Computed values

amorphous GaZnO_x (Ga/Zn = 5/1), O atom (neighbours Ga at 1.81 Å (which has 4 O), Ga at 1.89 Å (5 O), Ga at 2.03 Å (5 O); 2.26 Å from the defect) at an O vacancy (charge +2; the missing O was bonded to 3 Ga; nearest metals Ga at 2.2 Å, Ga at 2.5 Å, Ga at 2.6 Å, Ga at 3.1 Å and Zn at 3.1 Å), 1 eV broadening, energy scale calibrated to ZnO's measured peak by r2SCAN with a full core hole (remark: such values missed their lab check; a learned potential made the glass) => O K-edge absorption threshold (taken at a cross-section of 0.25 Mb) 532.39 eV, O K-edge XAS intensity-weighted average energy (IWAE, 528–548 eV) 539.19 eV, O K-edge XAS peak position (1st of 2 peaks) 534.3 eV, E_peak (O K-edge XAS, 2nd of 2 peaks) 540.5 eV
amorphous In2O3, mean spectrum of 8 random O atoms, defect-free, quenched sample 6, 1 eV broadening, energy scale calibrated to ZnO's measured peak by r2SCAN with half a core hole (remark: such values missed their lab check; a learned potential made the glass) => O K-edge absorption threshold (taken at a cross-section of 0.25 Mb) 531.62 eV, O K-edge XAS intensity-weighted average energy (IWAE, 528–548 eV) 538.47 eV, O K-edge XAS peak position (1st of 2 peaks) 533.6 eV, E_peak (O K-edge XAS, 2nd of 2 peaks) 539.9 eV